Task: estimate the r2SCAN-D4//ωB97X-D3(BJ) result for the dissociative (e,2e) reaction of gas-phase AlOF leading to neutral AlO and the F⁺ ion (remark: not checked against measurements).
Answer: thermochemical threshold energy at 0 K 23.32 eV